{"compound": "ClCs2HO", "space_group": "P21/m, #11", "method": "PBEsol", "lowest q = 0 optical phonon frequency ν_opt (minus sign if imaginary) [1/cm]": 26.02, "orientationally averaged electronic relative permittivity εr,∞": 2.692, "directionally averaged long-wavelength refractive index": 1.641}
{"compound": "GaHfLiPt", "space_group": "F-43m, #216", "method": "PET-OMAD-S (machine-learned potential)", "lowest q = 0 optical phonon frequency ν_opt (minus sign if imaginary) [1/cm]": 145.3, "Tr(κL)/3 at 300 K [W m⁻¹ K⁻¹]": 7.610, "direction-averaged lattice contribution to the thermal conductivity at 300 K with every element isotopically pure [W m⁻¹ K⁻¹]": 7.715}
{"compound": "C4Nb2TaV", "space_group": "Pmm2, #25", "method": "PBEsol", "lowest q = 0 optical phonon frequency ν_opt (minus sign if imaginary) [1/cm]": 117.9}
{"compound": "Al2AsGa2Sb3", "space_group": "Cm, #8", "system": "in the unit cell of Ga2Al2PSb3", "method": "PET-OMat-S (machine-learned potential)", "lowest q = 0 optical phonon frequency ν_opt (minus sign if imaginary) [1/cm]": 43.88}
{"compound": "InY2Zn", "space_group": "P4/mmm, #123", "system": "+2.4% [001] uniaxial strain, lateral dimensions fixed", "method": "HISS", "lowest q = 0 optical phonon frequency ν_opt (minus sign if imaginary) [1/cm]": 102.0}
{"compound": "Pd2PtAu", "space_group": "P4/mmm", "method": "EAM (force field)", "lowest q = 0 optical phonon frequency ν_opt (minus sign if imaginary) [1/cm]": 63.55}
{"compound": "Ce2N2Se", "space_group": "P-3m1, #164", "method": "PET-OMat-S (machine-learned potential)", "lowest q = 0 optical phonon frequency ν_opt (minus sign if imaginary) [1/cm]": 112.8}
{"compound": "Al2Pd", "space_group": "Fm-3m, #225", "method": "PBEsol", "lowest q = 0 optical phonon frequency ν_opt (minus sign if imaginary) [1/cm]": 242.1}
{"compound": "CoMnTe", "space_group": "F-43m, #216", "system": "under uniaxial strain of -3% in the [111] direction", "method": "PET-OMat-S (machine-learned potential)", "lowest q = 0 optical phonon frequency ν_opt (minus sign if imaginary) [1/cm]": 178.0}
{"compound": "MoPd4", "space_group": "I4/m, #87", "system": "+1% (001) biaxial strain", "method": "MEAM (force field)", "lowest q = 0 optical phonon frequency ν_opt (minus sign if imaginary) [1/cm]": 118.3}
{"compound": "CuLaPdZn", "space_group": "R3m, #160", "method": "SevenNet-l3i5 (machine-learned potential)", "lowest q = 0 optical phonon frequency ν_opt (minus sign if imaginary) [1/cm]": 77.46}
{"compound": "w-BN", "space_group": "P63mc", "system": "+1.5% shear strain between [11-20] and [1-100]", "method": "HSE06", "lowest q = 0 optical phonon frequency ν_opt (minus sign if imaginary) [1/cm]": 487.0}
{"compound": "Lu2Ti2O7", "space_group": "C2/m", "method": "PET-OMat-S (machine-learned potential)", "lowest q = 0 optical phonon frequency ν_opt (minus sign if imaginary) [1/cm]": 102.4}
{"compound": "MgMoN2", "space_group": "P63/mmc, #194", "system": "under uniaxial strain of -1% in the [0001] direction", "method": "PBEsol", "lowest q = 0 optical phonon frequency ν_opt (minus sign if imaginary) [1/cm]": 125.1, "orientationally averaged electronic relative permittivity εr,∞": 11.61, "directionally averaged long-wavelength refractive index": 3.407}
{"compound": "ordered InP0.6As0.4", "space_group": "C2, #5", "method": "r2SCAN", "lowest q = 0 optical phonon frequency ν_opt (minus sign if imaginary) [1/cm]": 67.67}
{"compound": "ordered Sn0.6Si0.4", "space_group": "Imm2, #44", "system": "under uniaxial strain of +0.5% in the [010] direction", "method": "r2SCAN", "lowest q = 0 optical phonon frequency ν_opt (minus sign if imaginary) [1/cm]": 39.75}